First-principles data

| Compound | Space group | Method | Computed minimum direct band gap (G0W0+SOC) [eV] | Lowest direct bandgap relative to the fundamental bandgap (one-shot GW with spin-orbit interaction) [eV] |
|---|---|---|---|---|
| VAg2CsSe3S | No. 5 | G0W0 from r²SCAN (with r²SCAN's spin-orbit coupling added) | 1.88 | 0.24 |
| In12Tl2Mg5Si5As4P20 | No. 121 | G0W0 from r²SCAN (with r²SCAN's spin-orbit coupling added) | 1.37 | 0.00 |
| AlLiGeSiN4 | No. 82 | G0W0 from r²SCAN (with r²SCAN's spin-orbit coupling added) | 5.74 | 0.18 |
| Al2CdSiSb4 | No. 121 | G0W0 from r²SCAN (with r²SCAN's spin-orbit coupling added) | 1.58 | 0.17 |
| SnCdI4 | No. 164 | G0W0 from r²SCAN (with r²SCAN's spin-orbit coupling added) | 2.92 | 0.19 |
| In2BeSiO6 | No. 5 | G0W0 from r²SCAN (with r²SCAN's spin-orbit coupling added) | 4.86 | 0.23 |
| Hg2Ag2SiSe3S2 | No. 5 | G0W0 from r²SCAN (with r²SCAN's spin-orbit coupling added) | 1.22 | 0.00 |
| SbB3Se6 | No. 2 | G0W0 from r²SCAN (with r²SCAN's spin-orbit coupling added) | 3.28 | 0.12 |
| AgK4AsSe | No. 160 | G0W0 from r²SCAN (with r²SCAN's spin-orbit coupling added) | 1.71 | 0.00 |
| α-HgS | - | G0W0 from r²SCAN (with r²SCAN's spin-orbit coupling added) | 2.40 | 0.05 |
| AlSbO4 | No. 109 | G0W0 from r²SCAN (with r²SCAN's spin-orbit coupling added) | 4.42 | 0.00 |
| Sn3Li2O7 | No. 62 | G0W0 from r²SCAN (with r²SCAN's spin-orbit coupling added) | 4.54 | 0.11 |
| LiBe2AlTe4 | I-42m | G0W0 from r²SCAN (with r²SCAN's spin-orbit coupling added) | 3.21 | 0.00 |
| NaLiTlMgSbSe4 | R3m | G0W0 from r²SCAN (with r²SCAN's spin-orbit coupling added) | 1.19 | 0.03 |
| SeO2 | P212121 | G0W0 from r²SCAN (with r²SCAN's spin-orbit coupling added) | 5.49 | 0.00 |
| CdBa2S2F2 | No. 137 | G0W0 from r²SCAN (with r²SCAN's spin-orbit coupling added) | 4.04 | 0.00 |
| Zn3MgSe4 | No. 215 | G0W0 from r²SCAN (with r²SCAN's spin-orbit coupling added) | 2.94 | 0.00 |
| CaLa2Te4 | R-3m | G0W0 from r²SCAN (with r²SCAN's spin-orbit coupling added) | 2.74 | 0.46 |
| W3Te2Se4 | Cm | G0W0 from r²SCAN (with r²SCAN's spin-orbit coupling added) | 1.47 | 0.36 |
| Ta4Ag2O11 | No. 167 | G0W0 from r²SCAN (with r²SCAN's spin-orbit coupling added) | 4.31 | 0.04 |
| As2Te2Se | R-3m | G0W0 from r²SCAN (with r²SCAN's spin-orbit coupling added) | 0.61 | 0.08 |
| K2PbSnBr2Cl4 | P21/c | G0W0 from r²SCAN (with r²SCAN's spin-orbit coupling added) | 2.60 | 0.00 |
| TiMgSi2Te6 | No. 146 | G0W0 from r²SCAN (with r²SCAN's spin-orbit coupling added) | 1.34 | 0.22 |
| chalcopyrite BeSiN2 | I-42d | G0W0 from r²SCAN | 5.72 | 0.00 |
| Bi2SiO5 | No. 36 | G0W0 from r²SCAN (with r²SCAN's spin-orbit coupling added) | 4.22 | 0.06 |
| AuRbO | No. 139 | G0W0 from r²SCAN (with r²SCAN's spin-orbit coupling added) | 3.40 | 0.10 |
| Ca6Bi2S9 | C2/c | G0W0 from r²SCAN (with r²SCAN's spin-orbit coupling added) | 1.69 | 0.01 |
| TaSbO4 | No. 9 | G0W0 from r²SCAN (with r²SCAN's spin-orbit coupling added) | 4.32 | 0.13 |
| double perovskite CaBa2TeO6 | - | G0W0 from r²SCAN (with r²SCAN's spin-orbit coupling added) | 5.99 | 0.00 |
| Sn2La2O7 pyrochlore | - | G0W0 from r²SCAN (with r²SCAN's spin-orbit coupling added) | 4.90 | 0.00 |
| BeZnSn2As4 | I-4 | G0W0 from r²SCAN (with r²SCAN's spin-orbit coupling added) | 1.12 | 0.00 |
| ZrBa4As4 | No. 137 | G0W0 from r²SCAN (with r²SCAN's spin-orbit coupling added) | 1.62 | 0.02 |